{"formula": "1L-In2Se3-tet/1L-HfNBr", "xc": "r²SCAN+rVV10", "areal binding energy [meV Å⁻²]": 12.5, "interlayer separation [Å]": 3.56, "interfacial dipole shift [eV]": 0.0569}